{"formula": "amorphous InGaZnO4 of low density (5.24 g/cm³)", "case": "In atom (bonded to 5 O; 3.95 Å from the defect) at an O vacancy holding one H (charge -1; as H on metal; the missing O was bonded to 2 In and 1 Zn; nearest metals In at 1.5 Å, In at 1.8 Å, Zn at 2.1 Å, Ga at 3.3 Å and Zn at 3.5 Å)", "xc": "r2SCAN", "remark": "such values missed their lab check, which had only other elements; a learned potential made the glass; it may ionize in a larger cell; metals trap two of the electrons, and in HSE06 such forms are almost never as stable as charge +1", "C_Q(¹¹⁵In) [MHz]": -326, "asymmetry parameter of the nuclear quadrupole interaction": 0.47}
{"formula": "R3m InGaZnO4 with W substituted for 4% of the Ga atoms (4.9×10²⁰ cm⁻³)", "case": "Ga and Zn in separate layers, periodic neutral dopants, undoped r2SCAN lattice, site symmetry 3m, no SOC", "xc": "TASK on r2SCAN geometries", "remark": "not checked against measurements; another form is close in energy, and other methods may prefer it", "percentage contribution of tungsten to the conduction band minimum (CBM) [%]": 0.5, "conduction-band-edge spin splitting ΔE_c (minority − majority) [eV]": 0.023}
{"formula": "α-cristobalite SiO2(101) with a single-silanol density of 4.9 nm⁻²", "case": "reaction O-Zr(NEtMe)3* + H2S → O-Zr(NEtMe)2(SH)* + HNEtMe (co-reactant's ligand exchange; following O-H* + Zr(NEtMe)4 → O-Zr(NEtMe)3* + HNEtMe; the grafted Zr is bonded to one O and one OH of the surface), cell area 1.63 nm²", "xc": "transition-state theory on rev-vdW-DF2//r2SCAN+rVV10", "remark": "r2SCAN+rVV10 missed its lab check on barriers", "log10 of k in s⁻¹ for the step from an intermediate over the barrier at 100 °C": 4.4, "log10 of k in s⁻¹ for the step from an intermediate over the barrier at 200 °C": 5.7, "log10 of k in s⁻¹ for the step from an intermediate over the barrier at 300 °C": 6.5, "log10 of k in s⁻¹ for the step from an intermediate over the barrier at 400 °C": 7.0}
{"formula": "O vacancy in the interface region of SiO2 on Si(001), model 3", "case": "5.7 Å into the amorphous SiO2 from interface 1, total charge 0, reaction: Si-Si + NH3 → Si-NH2 + H-Si", "xc": "r2SCAN", "remark": "one path at one site in one model; an end point may not be fully relaxed; may include a change elsewhere in the stack; more than one step, with one saddle converged; the path dips below its start; only H's modes are counted, with one too many at the saddle; not checked against measurements", "forward-barrier shift from zero-point motion with hydrogen [eV]": -0.016, "ZPE(TS) − ZPE(initial state), D isotope [eV]": -0.011, "zero-point contribution to the barrier of the back reaction with hydrogen [eV]": 0.072, "ZPE correction to the reverse activation energy (D) [eV]": 0.051, "ΔZPE of reaction for H [eV]": -0.088, "ΔE_ZPE (reaction, D) [eV]": -0.062}
{"formula": "amorphous In-Ga oxide (In:Ga = 2:1)", "case": "O atom (neighbours Ga at 1.89 Å (which has 6 O), In at 2.23 Å (6 O), In at 2.26 Å (6 O), In at 2.28 Å (4 O); 3.51 Å from the defect) at an O vacancy (charge 0; the missing O was bonded to 2 In and 2 Ga; nearest metals In at 1.7 Å, Ga at 1.7 Å, In at 2.1 Å, Ga at 2.9 Å and Ga at 3.6 Å)", "xc": "HSE06 on r2SCAN geometries", "remark": "such values missed their lab check; a learned potential made the glass; includes a lasting rearrangement of the glass; the sign means little, as η is near 1", "C_Q(¹⁷O) [MHz]": 1.93, "asymmetry parameter of the nuclear quadrupole interaction": 0.99}
{"formula": "Si2H6 adsorbed on Si-terminated MnP-structured RhSi(011) (b < a < c) precovered with 12.6 Si nm⁻²", "case": "supercell area of 1.58 nm²", "xc": "optB88-vdW//rev-vdW-DF2", "remark": "the same calculation in rev-vdW-DF2 missed its lab check on clean surfaces; an adsorbed state may be short-lived; the search may have missed a lower arrangement of the layer; the clean surface was searched harder than the layer; it binds differently on the clean surface", "E_ads − E_ads(clean surface), positive if weaker [eV]": 0.22}
{"formula": "clean NiO(100)", "case": "reaction Ni* + GaCl3(g) → [1 Ga in Ni's place, with 1 Cl adsorbed]* + NiCl2(g) at a top Ni atom (originally bonded to 5 O), 1.38 nm² supercell", "xc": "HSE06-D3(BJ)//r2SCAN+rVV10", "remark": "not checked against measurements", "ΔE of the conversion reaction [eV]": -0.10}
{"formula": "Ga solute at the (11-21)[1-100] symmetrical tilt grain boundary in hcp Ru", "case": "solute on the Ru site 3.2 Å away from the interface plane, boundary area of 0.84 nm² per solute atom", "xc": "r2SCAN", "remark": "this method missed its lab check", "segregation energy from substitutional solution in bulk ruthenium (negative when the solute is bound) [eV]": -0.11}
{"formula": "initially clean MgO(100) with 8.5 nm⁻² O exchanged for S", "case": "1.41 nm² supercell", "xc": "r2SCAN+rVV10", "remark": "a rebuilt layer, which a real surface needn't reach", "valence band maximum of the slab's upper half relative to vacuum [eV]": -6.31, "conduction band minimum of the slab's upper half relative to vacuum [eV]": -2.92}
{"formula": "In2O3 in the amorphous phase", "case": "O atom (bonded to 3 In; 3.08 Å from the defect) at an O vacancy holding one H (charge +1; as H on metal; the missing O was bonded to 4 In; nearest metals In at 2.3 Å, In at 2.4 Å, In at 2.5 Å, In at 2.6 Å and In at 3.5 Å)", "xc": "r2SCAN", "remark": "not checked against measurements; a learned potential made the glass; without the cell's charged background, about 0.2 eV higher per unit of positive charge; with the core hole its sign may differ", "O 1s BE shift (initial state only) vs. mean O BE of the defect-free film [eV]": 0.03, "initial-state oxygen 1s core-electron binding energy minus that of the same atom without the defect [eV]": 0.29}
{"formula": "wurtzite AlN", "sg": "P63mc", "case": "C on N's site next to Mg on Al's site, charge -1, spin 1/2, about C3v symmetry, nucleus: Al with 4 N at 1.88 to 1.90 Å, 4.25 Å from the atom with the most spin, mean of 6 alike", "xc": "DD-PBE0 on HSE06 geometries", "²⁷Al nuclear quadrupole coupling constant (NQCC) [MHz]": 1.84, "atomic spin population (Voronoi partitioning) [electrons]": 0.002}
{"formula": "hydroxylated monoclinic HfO2(-111), with 2.3 terminal OH and 2.3 bridging OH per nm²", "case": "surface O atom (bonded to 2 Hf, and to Al of the adsorbate; 0.7 Å below the adsorbate-free surface's top heavy atom) beside the adsorbed product of the step O-H* + O-AlMe(OiPr)* → (O)2Al(OiPr)* + CH4 (earlier: AlMe2(OiPr) monomer binds at O-H and loses Me as CH4), coverage 0.76 per nm²", "xc": "PBEsol ΔSCF on r2SCAN+rVV10 geometries", "remark": "its lab check passed, but had no case like this; the product may have lower forms", "O 1s binding energy (referenced to the vacuum level of the adsorbate-free surface, calibrated to one measured line) [eV]": 535.24, "O 1s relative binding energy (substrate line set to zero) [eV]": -0.11}
{"formula": "amorphous indium-gallium oxide (1:2 In:Ga)", "case": "O atom (bonded to 3 Ga; 2.92 Å from the defect) at an O vacancy (charge +2; the missing O was bonded to 1 In and 2 Ga; nearest metals Ga at 2.4 Å, In at 2.5 Å, Ga at 2.5 Å, In at 3.1 Å and Ga at 3.6 Å)", "xc": "HSE06 on r2SCAN geometries", "remark": "such values missed their lab check; a learned potential made the glass; includes a lasting rearrangement of the glass", "C_Q(¹⁷O) [MHz]": 4.47}
{"formula": "rock salt ZnO with Se on 2.08% of the anion sites", "case": "supercell of Zn48O47Se, σ_ij = 0 for all components", "xc": "r2SCAN+rVV10", "remark": "not checked against measurements", "a lattice parameter [Å]": 4.281}
{"formula": "Si", "case": "interstitial titanium atom, charge 0, spin 1, about C3v symmetry, nucleus: Si with 4 Si at 2.33 to 2.44 Å and 1 Ti at 2.43 Å, 2.43 Å from the atom with the most spin", "xc": "r2SCAN on HSE06 geometries", "remark": "the ground state is unsure", "atomic spin population (Voronoi partitioning) [electrons]": 0.027}
{"formula": "amorphous In-Zn oxide (In:Zn = 2:1)", "case": "O atom (bonded to 4 In at 2.11 to 2.40 Å), defect-free, quenched sample 5", "xc": "r2SCAN with semicore states", "remark": "such values missed their lab check; a learned potential made the glass", "C_Q(¹⁷O) [MHz]": 2.89}
{"formula": "W", "sg": "Im-3m", "case": "periodically ordered alloy containing 1 Ca_W per 16 W lattice sites, neutral W15Ca supercell, space group Pm-3m, uniaxial tension along [100], transverse stresses relaxed", "xc": "r2SCAN", "lateral strain normal to both the tensile axis and [010] at 15% elongation [%]": -4.3, "lateral strain normal to both the tensile axis and [010] at 17.5% elongation [%]": -5.1}
{"formula": "bare wurtzite ZnO(10-10)", "case": "surface O atom (bonded to 3 Zn, and to Mo of the adsorbate; 0.1 Å above the adsorbate-free surface's top heavy atom) beside intact adsorbed MoO2Cl2, coverage 0.75 per nm²", "xc": "r2SCAN ΔSCF on r2SCAN+rVV10 geometries", "remark": "its lab check passed, but had no case like this; partly dissociated, with a bond stretched by over 18%; at best metastable, as a reacted form is lower", "O 1s binding energy (referenced to the vacuum level of the adsorbate-free surface, calibrated to one measured line) [eV]": 536.42, "O 1s relative binding energy (substrate line set to zero) [eV]": 0.96, "ΔBE_initial(O 1s) vs. substrate peak [eV]": 1.01, "relaxation contribution to the O 1s chemical shift with respect to the substrate peak [eV]": -0.05}
{"formula": "amorphous In-Ga-Zn oxide (In:Ga:Zn = 1:4:1)", "case": "Zn atom (bonded to 4 O and 1 H; to 4 O without the defect; 1.78 Å from the defect) at an O vacancy holding one H (charge -1; as H on metal; the missing O was bonded to 3 Ga and 1 Zn; nearest metals Ga at 1.5 Å, Ga at 1.8 Å, Zn at 2.2 Å, Ga at 2.4 Å and Zn at 3.4 Å)", "xc": "r2SCAN", "remark": "not checked against measurements; a learned potential made the glass; it may ionize in a larger cell; metals trap two of the electrons, and in HSE06 such forms are almost never as stable as charge +1; without the cell's charged background, about 0.2 eV higher per unit of positive charge; with the core hole its sign may differ", "Zn 1s BE shift (initial state only) vs. mean Zn BE of the defect-free film [eV]": 0.11, "initial-state zinc 1s core-electron binding energy minus that of the same atom without the defect [eV]": -0.14}
{"formula": "S substituting for Si at the coincidence interface of tetragonal MoSi2(110) with TiN(001)", "case": "substituting for Si 1.4 Å from the interface plane, one solute atom per 1.06 nm², matched at 6:12 surface cells, rotated by 1.7°, TiN strained by 2.7% and -3.8%", "xc": "r2SCAN", "remark": "not checked against measurements; an idealized interface, with no sites tried inside the TiN", "segregation energy relative to a substitutional site in bulk MoSi2 (negative = favorable segregation) [eV]": -1.58}
{"formula": "amorphous gallium-zinc oxide (1:1 Ga:Zn)", "case": "O atom (bonded to 1 Ga and 3 Zn; 2.97 Å from the defect) at interstitial H (charge -1; as H on metal; nearest metals Zn at 1.6 Å, Zn at 1.8 Å, Ga at 2.8 Å, Zn at 2.9 Å and Zn at 2.9 Å)", "xc": "r2SCAN", "remark": "not checked against measurements; a learned potential made the glass; usually not the lowest form at this charge; without the cell's charged background, about 0.2 eV higher per unit of positive charge; with the core hole its sign may differ", "O 1s BE shift (initial state only) vs. mean O BE of the defect-free film [eV]": -0.09, "initial-state oxygen 1s core-electron binding energy minus that of the same atom without the defect [eV]": -0.38}
{"formula": "CMo", "sg": "P-6m2", "case": "vacancy-assisted osmium migration, C-site substitutional–vacancy pair, vacancy also on the C site", "xc": "r2SCAN", "remark": "not checked against measurements; activation energies built on it missed their lab check", "in-plane migration barrier, (001) plane [eV]": 3.27, "upper bound on the migration barrier for three-dimensional diffusion [eV]": 4.49, "E_saddle,max (solute hops) − E_min (solute–vacancy pair) [eV]": 3.27}
{"formula": "GaP", "case": "pair made of a magnesium dopant on a gallium site and an interstitial hydrogen atom, charge -1, spin 1/2, about Cs symmetry, nucleus: P with 1 H at 1.55 Å, 3 Ga at 2.34 to 2.49 Å and 1 Mg at 2.49 Å, 2.49 Å from the atom with the most spin", "xc": "DD-PBE0 on HSE06 geometries", "remark": "this charge is never the stable one", "atomic spin population (Voronoi partitioning) [electrons]": 0.146}
{"formula": "La2Si2O7 glass", "case": "one Ar atom, at one cell's bottleneck, in a ring of 4 La, 1 Si and 5 O atoms, centred 1.68 Å from the nearest atom of the undisturbed glass, closest contact Ar to O 2.60 Å", "xc": "rev-vdW-DF2 on r2SCAN+rVV10 geometries", "remark": "not checked against measurements; a learned potential made the glass; bonds of the glass change; one of the path's saddles is unconfirmed, so the barrier may be too low", "activation energy for permeation, from the gas phase to the top of the easiest path through the glass [eV]": 2.55, "migration energy E_m (deepest site to the peak of the lowest-barrier path across the glass) [eV]": 1.87}